Computed values

Crystal, System, Theory, Remark, Calculated VBM–CBM gap (counting any defect levels) [eV]
monoclinic (P21/c) HfO2 with Al on 18.8% of the cation sites and compensating vacancies on 4.69% of the O sites, "stress-free, one quasi-random Hf26Al6O61 cell", PBEsol, not checked against measurements, 4.0